Calculated properties

| compound | space group | case | theory | remark | result |
|---|---|---|---|---|---|
| 4H-silicon carbide | - | defect pair of carbon-site chlorine and the nitrogen interstitial, 4H polytype, charge -1, spin 1/2, on the hexagonal site of C, about Cs symmetry, nucleus: C with 4 Si at 1.83 to 1.90 Å, 1.9 Å from the atom with the most spin, mean of 3 alike | r2SCAN on HSE06 geometries | in a test radical the isotropic part was over 25% off the all-electron value | isotropic ¹³C hyperfine coupling constant 58.0 MHz; dipolar part of the ¹³C hyperfine interaction, (A∥ − A_iso)/2 4.63 MHz |
| adsorbed SiH3N(CH3)2 → adsorbed SiH2N(CH3)2 + adsorbed H on Ni/Si-terminated NiSi(111) bearing 0.6 iPr-dad ligands per nm² | - | 1.54 nm² cell, iPr-dad: 1,4-diisopropyl-1,4-diazabutadiene | r2SCAN+rVV10//rev-vdW-DF2 | the same calculation in rev-vdW-DF2 missed its lab check on clean surfaces' barriers | transition-state energy relative to the gas-phase reactant -1.48 eV |
| palladium silicide | #189 | Fe2P-type structure, in shear on (0001) along [-12-10], other stresses relaxed | r²SCAN | - | shear component of the Cauchy stress at an imposed shear strain of 1.4% 1.45 GPa; shear component of the Cauchy stress at an imposed shear strain of 3.5% 3.56 GPa; shear component of the Cauchy stress at an imposed shear strain of 7% 6.70 GPa; shear component of the Cauchy stress at an imposed shear strain of 10.5% 8.72 GPa; shear component of the Cauchy stress at an imposed shear strain of 12.2% 9.40 GPa; shear component of the Cauchy stress at an imposed shear strain of 14% 9.93 GPa |
| wurtzite BeO | P63mc | vacancy of O next to interstitial H, charge -3, C1 symmetry, local vibrational mode: the highest of 3, mainly a stretch of Be-H | r²SCAN | - | fractional contribution of the defect's hydrogen atom to the kinetic energy of the mode 0.93; fraction of the mode's kinetic energy on a Be atom 1.33 Å from the defect's H atom 0.06; angle of the mode eigenvector to the crystallographic c axis at the defect's hydrogen atom 64 deg |
| amorphous In-Ga oxide (In:Ga = 1:2) | - | O atom (bonded to 2 In and 1 Ga; 3.13 Å from the defect) at an O vacancy holding two H (charge +2; as one H on metal and a hydroxyl; the missing O was bonded to 3 Ga; nearest metals Ga at 2.0 Å, Ga at 2.1 Å, Ga at 2.3 Å, Ga at 2.8 Å and Ga at 3.1 Å) | LAK on r2SCAN geometries | such values missed their lab check; a learned potential made the glass | electric quadrupole coupling constant C_Q of the O-17 nucleus 5.05 MHz |
| InMe3 adsorbed on bare Si(111), with adatoms and rest atoms (2×2) | - | coverage 0.65 per nm², intact | r2SCAN+rVV10 | at best metastable, as a reacted form is lower in r2SCAN+rVV10 | slab deformation energy 0.06 eV; distortion energy of the adsorbate, E_dist,ads 0.20 eV; interaction energy of adsorbate and substrate frozen in their adsorbed geometries -1.33 eV; nonlocal correlation contribution to the adsorption energy (dispersion) -0.33 eV |
| the second intermediate in the aqueous cleavage of the Si-Si bond of SiH2-SiH2 in the ring SiH2(SiH2)5 (a cluster model of amorphous silicon) by F⁻ | - | 3 further explicit waters, etchant at 1 mol/L, associative path; at this point: with the bond broken and a new group on the center | ωB97M-V/SMD//B3LYP-D4 | - | intrinsic atomic orbital (IAO) charge on the Si center 0.90 e; leaving-silicon IAO charge -0.34 e; WBI of the newly formed Si–F bond 0.53 |
| amorphous phase of In-Ga-Zn-O with 2:1:2 cation stoichiometry | - | O atom (bonded to 2 In and 1 Zn; 3.21 Å from the defect) at an O vacancy with one H 2.2 Å away (charge -1; as H on metal; the missing O was bonded to 3 In and 1 Ga; the metals nearest to the vacant site are Ga at 1.6 Å, In at 2.2 Å, In at 2.5 Å, In at 2.5 Å and Ga at 3.4 Å) | HSE06 on r2SCAN geometries | such values missed their lab check; a learned potential made the glass; it may ionize in a larger cell; metals trap two of the electrons, and in HSE06 such forms are almost never as stable as charge +1 | electric quadrupole coupling constant C_Q of the O-17 nucleus 4.73 MHz |
| solid C4HF10Sb (SMILES FC(F)(F)[C](F)(F)[SbH][C](F)(F)C(F)(F)F) | - | molecular crystal, space group P21/c, 4 formula units per primitive cell, an ordered model of a disordered crystal | r2SCAN+rVV10//rev-vdW-DF2 | the same calculation in rev-vdW-DF2 missed its lab check on differences between like compounds | static sublimation energy without vibrational contributions 75.0 kJ/mol; molar enthalpy of sublimation at T = 298 K 70.3 kJ/mol |
| β-silicon nitride | - | defect pair of silicon-site boron and silicon-site carbon, net spin 1 μB at charge 0 and 0 μB at charge -1, in a metastable form at charge 0 | HISS + one-dimensional multiphonon theory with HSE06 coupling | the pair isn't bound at some charges; from an extrapolated curve; near or past the s-wave limit, so it only shows fast capture; such values missed their lab check badly, and real capture can be far faster | direct non-radiative multiphonon capture cross-section for holes at room temperature, defect initially in charge state -1 1.7e-13 cm² |
| Si2N2O (amorphous, surface groups per nm²: 1.7 NH2, 3.4 OH, 3.4 NH) | - | etch step (*NH)2(*O)SiF + HF(g) → (*NH)2SiF2 + *OH (HF breaking the Si-O back bond, with a neighbouring group of the surface as the proton's relay), at the Si that starts bonded to F at 1.59, O at 1.64, N at 1.69 and N at 1.71 Å, whose 1.64 Å bond breaks, 1.18 nm² cell | HSE06-D3(BJ)//r2SCAN+rVV10 | r2SCAN+rVV10 missed its lab check on barriers; its edge-sharing tetrahedra may be unusually reactive; one patch of a glass that a learned potential made; one site of one small amorphous model; the surface is metastable, as it has a lower form | barrier height ΔE‡ above the adsorbed pre-reaction complex 1.92 eV; E(TS) − E(separated reactants) 1.01 eV; backward activation energy Ea,b 1.62 eV; overall activation energy (maximum energy increase from any state to any subsequent state) 1.92 eV |
| cubic BAs | F-43m | Bi on B's site, net spin 1 μB at charge +1 and 0 μB at charge 0 | HISS | - | generalized coordinate change ΔQ, charge states +1/0 5.63 amu^½ Å; maximum atomic displacement between charge states +1 and 0 0.42 Å |
| zinc-blende ZnS | #216 | sulfur-site fluorine, with the pure elements as reservoirs | HSE | not checked against measurements | energy of defect formation with the Fermi level at the gap centre -0.95 eV; energetically most favorable charge state, Fermi level halfway between VBM and CBM 1 e; formation energy (charge +1, Fermi level at VBM) -2.64 eV; formation energy (charge -1, Fermi level at VBM) 2.63 eV |
| corundum (alumina) | - | defect pair of oxygen-site chlorine and aluminum-site gallium, charge -1 | r²SCAN | - | O Bader charge (one atom, 3.0 Å from the defect center) -1.64 e; Al Bader charge (one atom, 3.2 Å from the defect center) 2.50 e; Al Bader charge (one atom, 3.4 Å from the defect center) 2.52 e; O Bader charge (mean of 2 atoms, 3.6 Å from defect centre) -1.67 e; O Bader charge (mean of 2 atoms, 3.9 Å from defect centre) -1.69 e; O Bader charge (one atom, 4.1 Å from the defect center) -1.68 e |
| rhombohedral yttrium oxyfluoride | - | yttrium-site iridium | HSE | - | distance between Ir and its nearest neighbor O in the -1 charge state 1.96 Å; off-center displacement of Ir (charge state -1) 1.11 Å; distance between Ir and its nearest neighbor O in the -2 charge state 2.02 Å; off-center displacement of Ir (charge state -2) 1.26 Å |
| alpha-quartz silica | #154 | defect pair of oxygen-site nitrogen and the sodium interstitial, in its lowest form at each charge | r²SCAN | the supercell may bias an open shell's anisotropy; not checked against measurements | change in formation energy per unit tensile biaxial strain in the (001) plane for charge state +1 with the Fermi level at the valence band maximum -96 meV/%; minimum ∂E_form/∂ε over orientations, uniaxial tension along [100] with lateral relaxation, charge state +1, Fermi level at Ev -76 meV/%; max ∂E_form/∂ε for [100] uniaxial stress, tension positive, maximum taken over orientations, charge state q = +1, εF = VBM 2 meV/% |
| hydrogenated amorphous silicon carbide (SiC:H) with 42% H (modelled as Si40C44H60) | - | reaction Si-C + HBr → Si-Br + H-C of one molecule with one Si-C bond, at one 1.9 Å bond picked for a low transition state, with the attacked Si bonded to 4 C, and the leaving C to 4 Si at angles of 84°, 104° and 136° to the bond | r2SCAN on r2SCAN+rVV10 geometries | barely checked against measurements; the glass is a bond-switching model; probably about 0.2 eV too low, to judge by coupled cluster on molecules; the highest of 2 saddles | energy of the transition state with respect to the separated reactants (free molecule and glass) 0.85 eV |
| gaseous Si(iBu)Cl2 | - | name: dichloro(isobutyl)silicon | G0W0@ωB97X-D3(BJ)//ωB97X-D3(BJ) | not checked against measurements | electron binding energy of occupied level 7, numbered downward from the highest with degenerate levels taken together 12.7 eV; electron binding energy of occupied level 8, numbered downward from the highest with degenerate levels taken together 12.7 eV; electron binding energy of occupied level 9, numbered downward from the highest with degenerate levels taken together 13.1 eV; electron binding energy of occupied level 10, numbered downward from the highest with degenerate levels taken together 13.3 eV; electron binding energy of occupied level 11, numbered downward from the highest with degenerate levels taken together 13.8 eV; electron binding energy of occupied level 12, numbered downward from the highest with degenerate levels taken together 14.1 eV |
| In3AlAs4 | P-43m | I on As's site, an ordered alloy | DD-RSH-CAM | - | highest stable defect charge state 2 e; lowest stable charge state q 0.00 e |
| initially bare amorphous InGaZnO4, then modified (added HCl: 6.0 per nm²) | - | recoil ejection of ZnCl from the surface, kick along the outward normal to the group ZnCl as a whole, which has 1 Zn-O and 2 Zn-Cl bonds to the surface and whose Zn lies 1.76 Å below the highest atom, 1.16 nm² cell at 0 K | r²SCAN | not checked against measurements; a learned potential made the glass | rigid separation energy of neutral ZnCl from the surface (no atoms relaxed) 6.23 eV |
| transition state of boron in-diffusion at the aluminum-terminated NiAl(100) surface | - | 1.5 B atoms/nm², between its most stable site on the surface and that up to 2.15 Å deep | rev-vdW-DF2 | the saddle leads to a state with a displaced host atom | height of B relative to the top atomic plane of the clean surface -1.48 Å; closest boron–nickel contact distance 1.89 Å; closest boron–aluminum contact distance 2.09 Å; B Bader charge -1.22 e |
| cubic indium oxide | - | defect pair of indium-site tin and an oxygen interstitial, charge 0, spin 1/2, on the In site with 6 O at a mean 2.19 Å, about C1 symmetry, nucleus: In with 6 O at 2.11 to 2.22 Å, 2.11 Å from the atom with the most spin | DD-PBE0 on HSE06 geometries | this charge is never the stable one; the isotropic part lacks core polarization | Fermi contact hyperfine parameter a of ¹¹⁵In -73.5 MHz; axial hyperfine parameter b for indium-115 (with A∥ = a + 2b) -2.14 MHz |
| polar Pca2_1 Hf0.5Zr0.5O2(001) slab between the (110) faces of two molybdenum electrodes shorted together | - | 8 cation planes thick, ordered alloy, bcc Mo strained to fit the film, abrupt single-domain model, polarization counted from cubic fluorite, with 1/2 O removed and 1/2 F added for each outermost cation at its top interface, polarized away from the top interface | r2SCAN+rVV10 | not checked against measurements | internal electric field along the film normal (positive along the polarization) 0.1 MV/cm |
| HZO | #7 | defect pair of oxygen-site fluorine and oxygen-site nitrogen, polar orthorhombic phase, Hf and Zr in alternate (001) planes, charge +1, spin 1/2, on the O site with 1 Hf and 2 Zr at a mean 2.11 Å and the O site with 2 Hf and 1 Zr at a mean 2.11 Å, about C1 symmetry, nucleus: O with 2 Hf at 2.04 to 2.17 Å and 1 Zr at 2.16 Å, 2.63 Å from the atom with the most spin | HSE | this charge is never the stable one | Np↑ − Np↓ in the atom's PAW sphere 0.040 electrons |